Mo(C6H6)2 adsorbed on a full inhibitor layer of acetic acid (bound by AcOH → C2H3O2* + ½ H2; 7.4 per nm²), less one molecule per cell, on bare W(110) (1.48 nm² cell) was studied in r2SCAN+rVV10, where its shortest distance from the molecule's C to an inhibitor's H equals 2.90 angstrom, its vertical position of the precursor's Mo atom relative to the topmost non-hydrogen atom of the unperturbed layer, positive above equals 4.8 angstrom and its Bader charge of the adsorbate equals 0.01 e.
Mo(CO)6 adsorbed on a full inhibitor layer of (dimethylamino)trimethylsilane (bound by SiMe3(NMe2) + H* → SiC3H9* + C2H7N; 2.8 per nm²), less one molecule per cell, on a-SiO2 slab with 4.1 surface OH per nm² (in-plane cell area 1.45 nm²) was studied in r2SCAN+rVV10 (remark: one patch of a glass that a learned potential made; the slab has a lower form), where its shortest distance from the molecule's C to an inhibitor's H equals 2.68 angstrom, its vertical position of the precursor's Mo atom relative to the topmost non-hydrogen atom of the unperturbed layer, positive above equals 1.0 angstrom and its Bader charge of the adsorbate equals -0.03 e.
Within r2SCAN+rVV10, bis(ethylcyclopentadienyl)ruthenium adsorbed on a full inhibitor layer of acetylacetone (enol) (bound by Hacac → C5H7O2* + ½ H2; 3.4 per nm²) on bare TiN(100) (1.78 nm² cell) (remark: its electronic state is in doubt) is found to have a shortest distance from the molecule's C to an inhibitor's H of 2.70 angstrom, a vertical position of the precursor's Ru atom relative to the topmost non-hydrogen atom of the unperturbed layer, positive above of 4.3 angstrom and a Bader charge of the adsorbate of 0.00 e.
Bis(tert-butylimido)bis(dimethylamido)molybdenum adsorbed on a full inhibitor layer of butylphosphonic acid (bound by BuPO3H2 → PC4H10O3* + ½ H2; 5.9 per nm²) on bare Mo(110) surface (in-plane cell area 1.54 nm²) was studied in r2SCAN+rVV10, where its shortest distance from the molecule's C to an inhibitor's H equals 2.70 angstrom, its vertical position of the precursor's Mo atom relative to the topmost non-hydrogen atom of the unperturbed layer, positive above equals 4.5 angstrom and its Bader charge of the adsorbate equals 0.01 e.
Tricarbonyl(trimethylenemethane)ruthenium adsorbed on a full inhibitor layer of (dimethylamino)trimethylsilane (bound by SiMe3(NMe2) + H* → SiC3H9* + C2H7N; 2.8 per nm²) on Cu2O(100) with 5.6 bridging OH per 100 Å² (model for the native oxide on copper) (in-plane cell area 1.43 nm²) was studied in r2SCAN+rVV10, where its shortest distance from the molecule's C to an inhibitor's H equals 2.80 angstrom, its vertical position of the precursor's Ru atom relative to the topmost non-hydrogen atom of the unperturbed layer, positive above equals 3.8 angstrom and its Bader charge of the adsorbate equals -0.02 e.
Tricarbonyl(trimethylenemethane)ruthenium adsorbed on a full inhibitor layer of HCOOH (bound by HCOOH → CHO2* + ½ H2; 7.6 per nm²) on bare Ru(0001) surface (in-plane cell area 1.57 nm²) was studied in r2SCAN+rVV10, where its shortest distance from the molecule's C to an inhibitor's H equals 2.50 angstrom, its vertical position of the precursor's Ru atom relative to the topmost non-hydrogen atom of the unperturbed layer, positive above equals 4.0 angstrom and its Bader charge of the adsorbate equals 0.00 e.
Within r2SCAN+rVV10, tricarbonyl(trimethylenemethane)ruthenium adsorbed on a full inhibitor layer of pyridine (bound by pyridine → C5H4N* + ½ H2; 4.7 per nm²) on bare Cu(111) surface (in-plane cell area 1.48 nm²) is found to have a shortest distance from the molecule's C to an inhibitor's H of 2.62 angstrom, a vertical position of the precursor's Ru atom relative to the topmost non-hydrogen atom of the unperturbed layer, positive above of 3.7 angstrom and a Bader charge of the adsorbate of -0.01 e.